crystal; symmetry; system; functional; result
rock-salt ZrC; Fm-3m; Ca substituting for Zr, 1 in 16; SevenNet-l3i5 (machine-learned potential); substitutional energy 3.7 eV
Ag8Sb(110) surface; I4/mmm; 12.3 Å thick film; optPBE-vdW; calculated bandgap energy 0.0 eV
AlAs4In7P4; Pm; neutral Al on the P site (AlP) (site 3 of 4), 32 atoms per supercell, pure elements as reference; MACE-MPA-0 (machine-learned potential); energy of formation 1.6 eV
Ga2InP2Sb(010) surface; Imm2; 8.2 Å thick film; r2SCAN meta-GGA; γ_surf 0.6 J m-2